Relaxed structures from a DFT study of Sb on B's site at the coherent twin boundary on (111) in BP (F-43m); a rotation twin

They can include metastable forms, forms that only their symmetry keeps from distorting, and reference structures, such as a clean host or a free molecule. Many lattices were held, and may come from another functional. Learned potentials proposed many of the starting structures, and made any amorphous part.

A periodic cell with the fault and a point defect at one site (167 B, 168 P and 1 Sb atoms), relaxed in r2SCAN:
336
Lattice="9.6139 -5.5506 0 0 11.1011 0 0 0 36.678" pbc="T T T"
P 4.794 -2.767 1.912
P 8.008 -2.774 1.924
P -0.001 0.001 1.935
P 3.205 0.002 1.925
P 6.409 0.001 1.929
P 1.604 2.777 1.925
P 4.817 2.782 1.916
P 8.011 2.774 1.925
P -0.001 5.537 1.913
P 3.204 5.551 1.929
P 6.407 5.553 1.925
P 1.601 8.324 1.924
B 6.39 -3.689 2.553
B 1.602 -0.925 2.584
B 4.804 -0.922 2.579
B 8.01 -0.928 2.579
B -0.001 1.851 2.584
B 3.219 1.86 2.557
B 6.411 1.852 2.58
B 1.602 4.623 2.579
B 4.809 4.628 2.58
B 8.011 4.626 2.586
B -0.001 7.38 2.553
B 3.201 7.403 2.579
P 9.61 -3.694 4.549
P 4.803 -0.918 4.543
P 8.004 -0.929 4.542
P 6.412 1.848 4.544
P 9.612 1.808 4.502
P 3.234 1.868 4.507
P 1.605 4.621 4.543
P 4.806 4.63 4.544
P 3.196 7.398 4.542
P 6.371 7.422 4.502
P 1.605 10.171 4.549
P 8.005 4.623 4.552
B 7.962 -4.597 5.133
B 1.639 0.948 5.142
B 9.613 3.644 5.133
B 6.397 -1.842 5.195
B 9.61 -1.845 5.203
B 4.813 0.929 5.196
B 8.006 0.913 5.195
B 3.21 3.706 5.196
B 6.403 3.698 5.204
B 1.602 6.463 5.195
B 4.792 6.479 5.195
B 3.206 9.247 5.203
P 7.626 -4.395 7.03
P 0.006 8.803 7.03
P 1.93 1.116 7.054
P 6.366 -1.809 7.165
P 9.611 -1.847 7.167
P 4.85 0.937 7.165
P 7.991 0.872 7.165
P 3.236 3.734 7.165
P 6.409 3.701 7.168
P 1.616 6.419 7.165
P 4.75 6.486 7.165
P 3.204 9.249 7.167
B 7.959 -2.691 7.834
B 3.286 0.001 7.833
B 6.398 0.001 7.831
B 9.611 -0.009 7.828
B 7.967 2.693 7.831
B 1.643 2.847 7.833
B 4.811 2.779 7.826
B 3.198 5.542 7.831
Sb 9.572 5.528 7.771
B 6.314 5.555 7.831
B 1.648 8.24 7.834
B 4.796 8.33 7.828
P 7.993 -2.767 9.822
P 3.214 0.006 9.821
P 6.403 -0.001 9.816
P 9.611 -0.003 9.814
P 1.612 2.782 9.821
P 4.804 2.774 9.813
P 8.009 2.76 9.819
P 3.2 5.547 9.816
P 6.394 5.557 9.819
P 1.599 8.307 9.822
P 4.802 8.326 9.814
P 9.612 5.55 10.168
B 9.611 -1.851 10.47
B 6.398 -1.847 10.484
B 4.809 0.929 10.484
B 8.01 0.917 10.482
B 1.645 0.95 10.532
B 9.612 3.646 10.531
B 3.208 3.701 10.484
B 6.407 3.7 10.468
B 1.598 6.466 10.484
B 4.799 6.48 10.482
B 7.963 6.502 10.531
B 3.201 9.25 10.47
P 9.612 -1.85 12.437
P 6.402 -1.848 12.445
P 4.809 0.928 12.445
P 8.01 0.919 12.444
P 3.208 3.702 12.446
P 6.407 3.7 12.435
P 1.6 6.469 12.445
P 4.801 6.478 12.444
P 3.203 9.25 12.437
P 7.986 -4.611 12.481
P 1.625 0.939 12.482
P 9.613 3.672 12.481
B 6.389 -3.689 13.118
B 9.613 -3.695 13.102
B 1.606 -0.928 13.102
B 4.804 -0.923 13.094
B 8.008 -0.928 13.094
B 3.222 1.861 13.119
B 6.411 1.85 13.094
B 1.602 4.622 13.094
B 4.807 4.628 13.094
B 8.006 4.623 13.101
B -0.001 7.378 13.118
B 3.2 7.4 13.094
P 6.401 -3.695 15.07
P 1.605 -0.926 15.063
P 4.805 -0.924 15.058
P 8.011 -0.926 15.057
P 0 1.853 15.063
P 3.213 1.855 15.071
P 6.41 1.852 15.057
P 1.602 4.624 15.058
P 4.808 4.626 15.057
P 8.009 4.625 15.062
P 0 7.392 15.071
P 3.203 7.402 15.057
B 4.802 -2.772 15.717
B 8.01 -2.774 15.714
B 0 0 15.71
B 3.206 0.001 15.715
B 6.409 0.001 15.709
B 1.604 2.777 15.715
B 4.812 2.779 15.718
B 8.012 2.773 15.714
B 0 5.545 15.718
B 3.205 5.551 15.709
B 6.407 5.552 15.714
B 1.602 8.324 15.714
P 4.805 -2.773 17.676
P 8.012 -2.774 17.675
P 0.001 0.001 17.672
P 3.206 0.001 17.675
P 6.41 0.001 17.671
P 1.603 2.777 17.675
P 4.811 2.778 17.676
P 8.012 2.776 17.675
P 0.001 5.548 17.676
P 3.206 5.551 17.671
P 6.41 5.551 17.675
P 1.604 8.326 17.675
B 8.012 -4.625 18.326
B 3.205 -1.849 18.329
B 6.409 -1.849 18.326
B 1.603 0.926 18.326
B 4.809 0.926 18.326
B 8.012 0.925 18.326
B 0.001 3.7 18.329
B 3.206 3.702 18.326
B 6.412 3.702 18.329
B 1.604 6.475 18.326
B 4.807 6.477 18.326
B 0.001 9.251 18.326
P 8.014 -4.624 20.287
P 3.206 -1.849 20.288
P 6.411 -1.849 20.287
P 1.604 0.926 20.287
P 4.809 0.926 20.287
P 8.013 0.926 20.287
P 0.002 3.701 20.288
P 3.207 3.702 20.287
P 6.412 3.702 20.288
P 1.605 6.476 20.287
P 4.809 6.477 20.287
P 0.002 9.252 20.287
B 6.411 -3.699 20.939
B 1.604 -0.924 20.94
B 4.809 -0.924 20.94
B 8.013 -0.924 20.94
B 0.002 1.851 20.94
B 3.207 1.851 20.939
B 6.412 1.851 20.94
B 1.605 4.626 20.94
B 4.809 4.627 20.94
B 8.014 4.627 20.94
B 0.002 7.402 20.939
B 3.207 7.402 20.94
P 6.412 -3.699 22.899
P 1.605 -0.924 22.9
P 4.81 -0.924 22.9
P 8.014 -0.924 22.9
P 0.002 1.851 22.9
P 3.207 1.852 22.899
P 6.412 1.852 22.9
P 1.605 4.627 22.9
P 4.809 4.627 22.9
P 8.014 4.627 22.9
P 0.003 7.402 22.899
P 3.207 7.402 22.9
B 4.809 -2.774 23.552
B 8.014 -2.774 23.552
B 0.003 0.001 23.553
B 3.207 0.001 23.552
B 6.412 0.001 23.552
B 1.605 2.776 23.552
B 4.81 2.777 23.552
B 8.014 2.777 23.552
B 0.003 5.552 23.552
B 3.207 5.552 23.552
B 6.412 5.552 23.552
B 1.605 8.327 23.552
P 4.81 -2.774 25.511
P 8.014 -2.774 25.511
P 0.003 0.002 25.511
P 3.208 0.002 25.511
P 6.412 0.002 25.511
P 1.605 2.777 25.511
P 4.81 2.777 25.511
P 8.015 2.777 25.511
P 0.003 5.552 25.511
P 3.208 5.552 25.511
P 6.412 5.552 25.511
P 1.605 8.327 25.511
B 8.014 -4.624 26.165
B 3.208 -1.849 26.165
B 6.412 -1.849 26.165
B 1.605 0.927 26.165
B 4.81 0.927 26.165
B 8.015 0.927 26.165
B 0.003 3.702 26.165
B 3.208 3.702 26.165
B 6.412 3.702 26.165
B 1.605 6.477 26.165
B 4.81 6.477 26.165
B 0.003 9.252 26.165
P 8.014 -4.624 28.148
P 3.207 -1.849 28.149
P 6.412 -1.849 28.148
P 1.605 0.927 28.148
P 4.81 0.927 28.148
P 8.014 0.927 28.148
P 0.003 3.702 28.148
P 3.207 3.702 28.148
P 6.412 3.702 28.149
P 1.605 6.477 28.148
P 4.81 6.477 28.148
P 0.003 9.252 28.148
B 4.81 -2.774 28.806
B 8.014 -2.774 28.806
B 0.003 0.002 28.805
B 3.207 0.002 28.806
B 6.412 0.002 28.806
B 1.605 2.777 28.806
B 4.81 2.777 28.806
B 8.014 2.777 28.806
B 0.003 5.552 28.806
B 3.207 5.552 28.806
B 6.412 5.552 28.806
B 1.605 8.328 28.806
P 4.809 -2.774 30.764
P 8.014 -2.774 30.764
P 0.002 0.002 30.762
P 3.207 0.002 30.764
P 6.412 0.002 30.763
P 1.605 2.777 30.764
P 4.809 2.777 30.764
P 8.014 2.777 30.764
P 0.002 5.552 30.764
P 3.207 5.552 30.763
P 6.412 5.552 30.764
P 1.605 8.327 30.764
B 6.412 -3.699 31.416
B 1.604 -0.923 31.415
B 4.809 -0.923 31.416
B 8.014 -0.923 31.416
B 0.002 1.851 31.415
B 3.207 1.852 31.417
B 6.412 1.852 31.416
B 1.605 4.627 31.416
B 4.809 4.627 31.416
B 8.014 4.627 31.415
B 0.002 7.403 31.417
B 3.207 7.402 31.416
P 6.411 -3.699 33.377
P 1.603 -0.923 33.375
P 4.809 -0.923 33.376
P 8.013 -0.924 33.376
P 0.002 1.851 33.375
P 3.206 1.852 33.377
P 6.411 1.852 33.376
P 1.604 4.627 33.376
P 4.809 4.627 33.376
P 8.014 4.627 33.375
P 0.002 7.402 33.377
P 3.206 7.402 33.376
B 8.014 -4.624 34.03
B 3.205 -1.847 34.025
B 6.411 -1.848 34.029
B 1.604 0.926 34.03
B 4.809 0.927 34.029
B 8.013 0.927 34.029
B 0.002 3.7 34.025
B 3.207 3.702 34.029
B 6.412 3.703 34.026
B 1.605 6.477 34.029
B 4.809 6.477 34.029
B 0.002 9.253 34.03
P 8.013 -4.625 35.991
P 3.202 -1.847 35.984
P 6.409 -1.849 35.99
P 1.603 0.926 35.991
P 4.808 0.927 35.99
P 8.013 0.925 35.99
P 0.001 3.698 35.984
P 3.206 3.702 35.99
P 6.412 3.703 35.985
P 1.603 6.476 35.99
P 4.807 6.477 35.99
P 0.001 9.253 35.991
B 4.801 -2.77 36.635
B 8.013 -2.774 36.641
B 0.001 0.001 36.647
B 3.205 0.001 36.642
B 6.41 0.001 36.644
B 1.603 2.776 36.642
B 4.813 2.78 36.637
B 8.012 2.777 36.642
B 0.001 5.544 36.635
B 3.205 5.552 36.644
B 6.411 5.551 36.642
B 1.603 8.328 36.642

A periodic cell with the fault and a point defect at one site (167 B, 168 P and 1 Sb atoms), relaxed in r2SCAN:
336
Lattice="9.6139 -5.5506 0 0 11.1011 0 0 0 36.678" pbc="T T T"
P 4.801 -2.767 1.914
P 8.014 -2.772 1.923
P 0.005 0.003 1.932
P 3.211 0.008 1.922
P 6.413 0.003 1.927
P 1.612 2.778 1.922
P 4.827 2.787 1.904
P 8.017 2.777 1.922
P 0.004 5.542 1.915
P 3.209 5.553 1.927
P 6.413 5.556 1.922
P 1.606 8.328 1.923
B 3.237 1.87 2.541
B 6.399 -3.689 2.557
B 1.607 -0.922 2.583
B 4.808 -0.92 2.578
B 8.015 -0.925 2.579
B 0.004 1.854 2.583
B 6.418 1.856 2.575
B 1.606 4.625 2.578
B 4.816 4.632 2.575
B 8.015 4.629 2.582
B 0.004 7.387 2.557
B 3.206 7.405 2.579
P 6.383 -3.681 4.509
P 1.607 -0.924 4.548
P 4.81 -0.917 4.541
P 8.011 -0.929 4.544
P 6.421 1.849 4.538
P 0.003 1.855 4.548
P 3.249 1.876 4.493
P 1.611 4.625 4.541
P 4.811 4.637 4.538
P 8.007 4.623 4.548
P 0.003 7.369 4.508
P 3.2 7.403 4.544
B 7.972 -4.602 5.149
B 1.652 0.955 5.107
B 0 9.206 5.149
B 3.208 -1.847 5.202
B 6.404 -1.843 5.197
B 4.827 0.93 5.189
B 8.015 0.916 5.196
B 0.004 3.703 5.202
B 3.219 3.716 5.189
B 6.406 3.699 5.202
B 1.605 6.469 5.196
B 4.8 6.484 5.196
P 2.231 1.288 6.916
P 9.592 3.373 7.073
P 7.716 6.621 7.073
P 9.613 -1.858 7.167
P 6.375 -1.815 7.165
P 4.869 0.936 7.163
P 8.004 0.876 7.168
P 3.244 3.749 7.163
P 6.406 3.698 7.168
P 1.615 6.429 7.165
P 4.76 6.494 7.168
P 3.197 9.254 7.167
B 4.797 -2.766 7.827
B 7.96 -2.721 7.827
B 3.31 -0.007 7.835
B 6.429 -0.005 7.829
Sb 0.169 0.098 7.754
B 7.968 2.703 7.835
B 4.82 2.783 7.83
B 1.648 2.87 7.836
B 0.003 5.537 7.827
B 6.324 5.549 7.836
B 3.21 5.571 7.829
B 1.623 8.254 7.827
P 7.996 -2.773 9.821
P 3.205 0.002 9.821
P 6.406 -0.006 9.815
P 9.608 -0.006 9.815
P 1.605 2.774 9.821
P 4.806 2.774 9.816
P 8.004 2.757 9.824
P 3.198 5.549 9.815
P 6.39 5.552 9.824
P 1.597 8.31 9.821
P 4.8 8.323 9.815
P 9.587 5.534 10.149
B 6.397 -1.853 10.485
B 9.61 -1.855 10.475
B 1.627 0.938 10.538
B 4.803 0.926 10.483
B 8.005 0.913 10.487
B 9.604 3.645 10.538
B 3.204 3.695 10.483
B 6.403 3.696 10.478
B 1.595 6.466 10.485
B 4.794 6.475 10.487
B 7.96 6.494 10.538
B 3.199 9.249 10.474
P 6.399 -1.853 12.447
P 9.608 -1.854 12.44
P 4.805 0.924 12.445
P 8.006 0.916 12.449
P 3.203 3.698 12.446
P 6.404 3.696 12.443
P 1.596 6.467 12.447
P 4.797 6.474 12.449
P 3.199 9.246 12.44
P 1.619 0.934 12.484
P 9.608 3.666 12.485
P 7.98 6.486 12.485
B 9.607 -3.7 13.107
B 4.8 -0.927 13.097
B 8.004 -0.932 13.099
B 6.406 1.846 13.098
B 9.608 1.824 13.124
B 3.216 1.855 13.12
B 1.598 4.619 13.097
B 4.802 4.623 13.098
B 8.001 4.619 13.108
B 3.196 7.397 13.099
B 6.384 7.407 13.124
B 1.6 10.168 13.106
P 9.608 -3.702 15.067
P 4.8 -0.929 15.061
P 8.006 -0.931 15.062
P 6.405 1.846 15.061
P 9.608 1.835 15.076
P 3.207 1.85 15.073
P 1.597 4.62 15.061
P 4.802 4.622 15.061
P 8.004 4.62 15.068
P 3.197 7.397 15.062
P 6.395 7.401 15.076
P 1.598 10.17 15.067
B 8.003 -2.779 15.719
B 3.201 -0.004 15.718
B 6.403 -0.005 15.713
B 9.608 -0.011 15.722
B 1.598 2.772 15.718
B 4.806 2.773 15.721
B 8.006 2.768 15.719
B 3.199 5.546 15.713
B 6.401 5.547 15.719
B 9.608 5.546 15.715
B 1.596 8.319 15.719
B 4.796 8.325 15.722
P 8.006 -2.779 17.679
P 3.2 -0.005 17.678
P 6.404 -0.005 17.675
P 9.609 -0.008 17.68
P 1.597 2.771 17.678
P 4.804 2.772 17.679
P 8.006 2.77 17.679
P 3.199 5.546 17.675
P 6.403 5.546 17.679
P 9.609 5.546 17.677
P 1.597 8.321 17.679
P 4.798 8.323 17.68
B 6.403 -1.854 18.33
B 9.609 -1.857 18.333
B 1.597 0.921 18.329
B 4.802 0.921 18.329
B 8.006 0.919 18.33
B 3.2 3.696 18.329
B 6.405 3.696 18.332
B 9.608 3.695 18.33
B 1.597 6.47 18.33
B 4.801 6.472 18.329
B 8.006 6.471 18.329
B 3.198 9.247 18.333
P 6.404 -1.854 20.29
P 9.609 -1.856 20.292
P 1.598 0.921 20.29
P 4.803 0.921 20.29
P 8.007 0.92 20.29
P 3.2 3.696 20.29
P 6.405 3.696 20.292
P 9.609 3.696 20.29
P 1.598 6.471 20.29
P 4.802 6.471 20.29
P 8.007 6.471 20.29
P 3.2 9.247 20.292
B 9.61 -3.706 20.943
B 4.802 -0.929 20.942
B 8.007 -0.93 20.942
B 3.2 1.846 20.941
B 6.405 1.846 20.942
B 9.609 1.845 20.942
B 1.598 4.621 20.942
B 4.802 4.621 20.942
B 8.007 4.621 20.943
B 3.2 7.396 20.943
B 6.405 7.396 20.942
B 1.598 10.172 20.943
P 9.61 -3.705 22.902
P 4.803 -0.929 22.902
P 8.008 -0.929 22.902
P 3.201 1.846 22.902
P 6.406 1.846 22.902
P 9.61 1.846 22.902
P 1.599 4.622 22.902
P 4.803 4.622 22.902
P 8.008 4.622 22.902
P 3.201 7.397 22.902
P 6.406 7.397 22.902
P 1.599 10.172 22.902
B 8.008 -2.779 23.554
B 3.201 -0.004 23.554
B 6.406 -0.004 23.554
B 9.61 -0.004 23.554
B 1.599 2.771 23.554
B 4.804 2.771 23.554
B 8.008 2.771 23.554
B 3.201 5.547 23.554
B 6.406 5.547 23.554
B 9.61 5.547 23.555
B 1.599 8.322 23.554
B 4.803 8.322 23.554
P 8.009 -2.778 25.512
P 3.202 -0.003 25.513
P 6.407 -0.003 25.513
P 9.612 -0.003 25.513
P 1.6 2.773 25.512
P 4.805 2.772 25.512
P 8.009 2.772 25.512
P 3.202 5.548 25.513
P 6.407 5.548 25.512
P 9.612 5.548 25.513
P 1.6 8.323 25.513
P 4.805 8.323 25.513
B 6.407 -1.853 26.166
B 9.612 -1.853 26.166
B 1.6 0.922 26.166
B 4.805 0.922 26.166
B 8.009 0.922 26.166
B 3.202 3.697 26.166
B 6.407 3.698 26.166
B 9.612 3.697 26.166
B 1.6 6.473 26.166
B 4.805 6.473 26.166
B 8.009 6.473 26.166
B 3.202 9.248 26.166
P 6.408 -1.852 28.149
P 9.613 -1.852 28.149
P 1.601 0.924 28.149
P 4.806 0.924 28.149
P 8.01 0.924 28.149
P 3.204 3.699 28.149
P 6.408 3.699 28.149
P 9.613 3.699 28.149
P 1.601 6.474 28.149
P 4.806 6.474 28.149
P 8.01 6.474 28.149
P 3.204 9.249 28.149
B 8.011 -2.777 28.807
B 3.204 -0.001 28.806
B 6.408 -0.001 28.806
B 1.602 2.774 28.806
B 4.806 2.774 28.807
B 8.011 2.774 28.806
B -0.001 5.549 28.806
B 3.204 5.549 28.806
B 6.409 5.549 28.806
B 1.602 8.324 28.806
B 4.806 8.324 28.807
B 0 11.1 28.805
P 4.807 -2.776 30.764
P 8.012 -2.776 30.764
P 0 0 30.762
P 3.205 0 30.764
P 6.409 0 30.763
P 1.602 2.775 30.764
P 4.807 2.775 30.764
P 8.012 2.775 30.764
P 0 5.55 30.764
P 3.205 5.55 30.763
P 6.409 5.551 30.763
P 1.602 8.325 30.764
B 6.41 -3.7 31.416
B 1.602 -0.925 31.415
B 4.807 -0.925 31.415
B 8.012 -0.925 31.415
B 0.001 1.85 31.415
B 3.205 1.85 31.416
B 6.41 1.85 31.415
B 1.603 4.626 31.415
B 4.807 4.626 31.415
B 8.013 4.626 31.414
B 0 7.401 31.416
B 3.205 7.4 31.415
P 6.411 -3.699 33.376
P 1.603 -0.924 33.374
P 4.808 -0.924 33.375
P 8.013 -0.924 33.375
P 0.002 1.851 33.374
P 3.206 1.851 33.377
P 6.411 1.852 33.375
P 1.604 4.627 33.375
P 4.809 4.627 33.375
P 8.015 4.628 33.373
P 0.002 7.402 33.376
P 3.206 7.402 33.375
B 8.014 -4.624 34.028
B 3.205 -1.849 34.025
B 6.411 -1.849 34.028
B 1.604 0.926 34.029
B 4.809 0.926 34.028
B 8.013 0.926 34.028
B 0.001 3.701 34.025
B 3.206 3.702 34.028
B 6.414 3.704 34.023
B 1.604 6.477 34.028
B 4.809 6.477 34.028
B 0.002 9.253 34.028
P 8.016 -4.623 35.989
P 3.206 -1.847 35.983
P 6.411 -1.847 35.988
P 1.605 0.927 35.99
P 4.811 0.928 35.988
P 8.015 0.927 35.988
P 0.003 3.7 35.983
P 3.209 3.703 35.988
P 6.418 3.706 35.979
P 1.605 6.477 35.989
P 4.809 6.478 35.988
P 0.004 9.254 35.989
B 4.805 -2.771 36.635
B 8.015 -2.773 36.64
B 0.003 0.003 36.645
B 3.207 0.001 36.641
B 6.413 0.003 36.643
B 1.604 2.778 36.641
B 4.821 2.784 36.63
B 8.016 2.779 36.639
B 0.003 5.548 36.635
B 3.208 5.553 36.643
B 6.414 5.554 36.639
B 1.606 8.329 36.64

A periodic cell with the fault and a point defect at one site (167 B, 168 P and 1 Sb atoms), relaxed in r2SCAN:
336
Lattice="9.6139 -5.5506 0 0 11.1011 0 0 0 36.678" pbc="T T T"
P 4.796 -2.769 1.9
P 8.008 -2.775 1.908
P 0 -0.001 1.915
P 3.207 0.002 1.908
P 6.41 -0.001 1.915
P 1.606 2.776 1.908
P 4.818 2.781 1.9
P 8.013 2.771 1.908
P 0 5.537 1.9
P 3.205 5.55 1.915
P 6.407 5.553 1.908
P 1.601 8.322 1.908
B 6.392 -3.691 2.541
B 3.222 1.86 2.542
B 0 7.38 2.541
B 1.604 -0.926 2.563
B 4.805 -0.923 2.566
B 8.011 -0.929 2.566
B 0 1.852 2.563
B 6.413 1.851 2.566
B 1.603 4.622 2.566
B 4.81 4.627 2.566
B 8.01 4.624 2.563
B 3.202 7.402 2.566
P 6.382 -3.685 4.49
P 1.609 -0.93 4.523
P 4.805 -0.921 4.53
P 8.009 -0.929 4.529
P 6.414 1.849 4.53
P 0 1.858 4.523
P 3.231 1.865 4.491
P 1.606 4.622 4.53
P 4.809 4.629 4.53
P 8.005 4.621 4.523
P 0 7.37 4.49
P 3.2 7.4 4.529
B 7.975 -4.605 5.118
B 1.638 0.945 5.12
B 0 9.209 5.119
B 3.207 -1.851 5.19
B 6.403 -1.844 5.186
B 4.815 0.929 5.187
B 8.011 0.916 5.186
B 0.001 3.703 5.19
B 3.212 3.706 5.187
B 6.408 3.699 5.19
B 1.604 6.467 5.186
B 4.799 6.479 5.186
P 7.755 -4.476 7.027
P 1.857 1.072 7.03
P 0.001 8.953 7.026
P 3.203 -1.849 7.156
P 6.38 -1.819 7.159
P 4.849 0.935 7.159
P 8 0.884 7.158
P 0.001 3.699 7.156
P 3.235 3.731 7.159
P 6.412 3.702 7.156
P 1.615 6.434 7.158
P 4.766 6.486 7.159
B 4.8 -2.77 7.824
B 7.971 -2.721 7.816
B 3.272 0.008 7.817
B 6.409 0 7.827
B 7.986 2.713 7.816
B 1.643 2.829 7.817
B 4.816 2.78 7.824
B 0.001 5.542 7.824
B 3.205 5.55 7.827
B 6.343 5.56 7.816
B 1.629 8.264 7.816
Sb 9.61 5.549 8.1
P 4.805 -2.772 9.816
P 8.002 -2.777 9.82
P 3.21 0.012 9.82
P 6.411 0.001 9.821
P 1.616 2.774 9.82
P 4.813 2.778 9.816
P 8.022 2.768 9.819
P 0.002 5.548 9.816
P 3.206 5.551 9.821
P 6.408 5.563 9.82
P 1.596 8.318 9.82
B 3.203 -1.847 10.471
B 6.405 -1.849 10.482
B 4.811 0.931 10.482
B 8.016 0.921 10.481
B 0.002 3.697 10.471
B 3.212 3.701 10.482
B 6.415 3.704 10.471
B 1.601 6.472 10.481
B 4.806 6.482 10.481
B 7.945 -4.585 10.563
B 1.673 0.966 10.563
B 0.002 9.173 10.564
P 0.002 0.001 10.664
P 3.207 -1.849 12.443
P 0.002 3.701 12.443
P 6.412 3.702 12.443
P 7.979 -4.604 12.509
P 6.405 -1.849 12.451
P 1.64 0.947 12.509
P 4.812 0.932 12.451
P 8.018 0.921 12.451
P 3.213 3.701 12.451
P 1.601 6.472 12.451
P 4.807 6.483 12.451
P 0.002 9.212 12.509
B 6.382 -3.681 13.143
B 1.616 -0.93 13.118
B 4.808 -0.919 13.095
B 8.01 -0.927 13.095
B 0.002 1.864 13.119
B 3.237 1.869 13.144
B 6.416 1.85 13.095
B 1.608 4.624 13.095
B 4.81 4.631 13.095
B 8.003 4.621 13.118
B 0.003 7.367 13.143
B 3.203 7.4 13.095
P 6.396 -3.69 15.087
P 1.611 -0.928 15.073
P 4.807 -0.923 15.062
P 8.013 -0.926 15.062
P 0.002 1.859 15.073
P 3.223 1.86 15.087
P 6.414 1.852 15.062
P 1.605 4.624 15.062
P 4.811 4.628 15.062
P 8.007 4.623 15.073
P 0.002 7.384 15.087
P 3.205 7.403 15.062
B 4.8 -2.769 15.729
B 8.009 -2.772 15.723
B 0.002 0.001 15.715
B 3.21 0.004 15.723
B 6.411 0.001 15.712
B 1.609 2.778 15.723
B 4.818 2.782 15.729
B 8.014 2.772 15.723
B 0.002 5.541 15.729
B 3.207 5.551 15.712
B 6.408 5.555 15.724
B 1.604 8.322 15.723
P 4.802 -2.771 17.684
P 8.012 -2.773 17.681
P 0.002 0.001 17.676
P 3.209 0.002 17.681
P 6.411 0.001 17.675
P 1.606 2.777 17.681
P 4.815 2.78 17.685
P 8.013 2.774 17.681
P 0.002 5.544 17.685
P 3.206 5.551 17.675
P 6.409 5.552 17.681
P 1.604 8.325 17.681
B 8.013 -4.625 18.33
B 3.204 -1.848 18.337
B 6.409 -1.848 18.331
B 1.604 0.926 18.329
B 4.811 0.927 18.332
B 8.013 0.923 18.331
B 0.002 3.698 18.337
B 3.208 3.702 18.331
B 6.414 3.703 18.337
B 1.604 6.474 18.331
B 4.806 6.478 18.331
B 0.002 9.251 18.329
P 8.013 -4.625 20.289
P 3.204 -1.849 20.293
P 6.41 -1.849 20.29
P 1.604 0.926 20.289
P 4.81 0.926 20.29
P 8.013 0.924 20.29
P 0.001 3.699 20.293
P 3.207 3.702 20.29
P 6.412 3.702 20.293
P 1.604 6.475 20.29
P 4.807 6.477 20.29
P 0.001 9.252 20.289
B 6.41 -3.7 20.941
B 1.603 -0.924 20.943
B 4.808 -0.924 20.943
B 8.012 -0.925 20.943
B 0.001 1.849 20.943
B 3.206 1.851 20.941
B 6.411 1.851 20.943
B 1.604 4.625 20.943
B 4.808 4.626 20.943
B 8.014 4.626 20.943
B 0.001 7.401 20.941
B 3.205 7.401 20.943
P 6.41 -3.7 22.899
P 1.603 -0.925 22.901
P 4.808 -0.925 22.9
P 8.012 -0.925 22.9
P 0.001 1.849 22.901
P 3.206 1.85 22.899
P 6.411 1.85 22.901
P 1.603 4.625 22.9
P 4.808 4.626 22.901
P 8.013 4.626 22.901
P 0.001 7.401 22.899
P 3.205 7.401 22.9
B 4.808 -2.776 23.551
B 8.012 -2.776 23.552
B 0.001 0 23.553
B 3.205 0 23.552
B 6.41 0 23.552
B 1.603 2.775 23.552
B 4.808 2.775 23.552
B 8.013 2.775 23.552
B 0.001 5.55 23.551
B 3.205 5.55 23.552
B 6.41 5.551 23.552
B 1.603 8.326 23.552
P 4.808 -2.776 25.509
P 8.012 -2.776 25.509
P 0.001 -0.001 25.509
P 3.205 0 25.509
P 6.41 -0.001 25.509
P 1.603 2.775 25.509
P 4.808 2.775 25.509
P 8.012 2.775 25.509
P 3.205 5.55 25.509
P 0.001 5.55 25.508
P 6.41 5.55 25.509
P 1.603 8.325 25.509
B 8.012 -4.626 26.162
B 3.205 -1.851 26.162
B 6.41 -1.851 26.162
B 1.603 0.924 26.162
B 4.807 0.924 26.162
B 8.012 0.924 26.162
B 0.001 3.7 26.162
B 3.205 3.7 26.162
B 6.41 3.7 26.162
B 1.603 6.475 26.162
B 4.807 6.475 26.162
B 0.001 9.25 26.162
P 8.012 -4.627 28.143
P 3.205 -1.851 28.143
P 6.409 -1.851 28.144
P 1.603 0.924 28.143
P 4.807 0.924 28.143
P 8.012 0.924 28.144
P 0 3.699 28.144
P 3.205 3.699 28.144
P 6.41 3.699 28.144
P 1.603 6.475 28.143
P 4.807 6.475 28.144
P 0 9.25 28.143
B 4.807 -2.776 28.801
B 8.012 -2.776 28.8
B 0 -0.001 28.8
B 3.205 -0.001 28.8
B 6.41 -0.001 28.8
B 1.603 2.774 28.801
B 4.807 2.774 28.801
B 8.012 2.774 28.801
B 0 5.549 28.801
B 3.205 5.55 28.8
B 6.41 5.55 28.8
B 1.603 8.325 28.8
P 4.807 -2.777 30.756
P 8.012 -2.777 30.756
P 0 -0.001 30.754
P 3.205 -0.001 30.756
P 6.409 -0.001 30.756
P 1.603 2.774 30.756
P 4.807 2.774 30.756
P 8.012 2.774 30.756
P 0 5.549 30.756
P 3.205 5.549 30.756
P 6.41 5.55 30.756
P 1.603 8.325 30.756
B 6.41 -3.701 31.408
B 1.602 -0.926 31.407
B 4.807 -0.926 31.407
B 8.012 -0.926 31.407
B 0 1.848 31.407
B 3.205 1.849 31.408
B 6.41 1.849 31.408
B 1.603 4.624 31.407
B 4.807 4.625 31.407
B 8.013 4.625 31.407
B 0 7.399 31.408
B 3.205 7.4 31.407
P 6.41 -3.702 33.367
P 1.602 -0.926 33.364
P 4.807 -0.926 33.365
P 8.012 -0.927 33.365
P 0 1.848 33.364
P 3.205 1.849 33.367
P 6.41 1.849 33.366
P 1.603 4.624 33.365
P 4.808 4.625 33.365
P 8.013 4.625 33.364
P 0 7.399 33.367
P 3.205 7.4 33.365
B 8.012 -4.627 34.018
B 3.203 -1.85 34.015
B 6.409 -1.851 34.018
B 1.603 0.924 34.018
B 4.808 0.924 34.018
B 8.012 0.923 34.018
B 0.001 3.697 34.015
B 3.206 3.7 34.018
B 6.411 3.7 34.015
B 1.603 6.474 34.018
B 4.807 6.475 34.018
B 0 9.25 34.018
P 8.012 -4.626 35.977
P 6.408 -1.85 35.977
P 3.202 -1.849 35.971
P 1.603 0.924 35.977
P 4.809 0.925 35.977
P 8.012 0.922 35.977
P 0 3.696 35.971
P 3.207 3.7 35.977
P 6.412 3.701 35.971
P 1.603 6.473 35.977
P 4.806 6.476 35.977
P 0 9.25 35.977
B 4.801 -2.772 36.623
B 8.012 -2.776 36.627
B 0 -0.001 36.631
B 3.205 0 36.628
B 6.41 -0.001 36.632
B 1.603 2.775 36.627
B 4.814 2.778 36.623
B 8.012 2.774 36.627
B 0.001 5.542 36.623
B 3.205 5.55 36.632
B 6.409 5.55 36.627
B 1.603 8.325 36.627
